{"formula": "ScMg3B8", "sg": "P6/mmm", "xc": "PBEsol", "phonon-limited electrical resistivity at room temperature in the lowest-resistivity direction [μΩ-cm]": 7.27, "ratio of the largest to the smallest principal resistivity": 1.42, "phonon-limited electrical resistivity at 77 K from the Ziman formula [μΩ-cm]": 0.20, "relative temperature coefficient of the electron-phonon resistivity, d(ln ρ)/dT, at room temperature [% per K]": 0.624, "electron mean free time in the Drude model at room temperature [fs]": 26.0, "ħω_p (PBEsol) [eV]": 4.55}